Formula & Space group & Case & Method & Remark & Mean Fermi velocity ⟨vF⟩ [10⁵ m/s] \\
\hline
gallium (Ga) & Cmce & - & GGA-PBEsol & doubtful & 7.693 \\
Ag2PdAl & P3m1 & under 2.5 GPa & LAK & doubtful & 7.916 \\
LaTe & P63/mmc & on the lattice of YTe & GGA-PBE & doubtful & 3.194 \\
SrGaSi2 & P4/mmm & under 0.5 GPa & r²SCAN & doubtful & 6.675 \\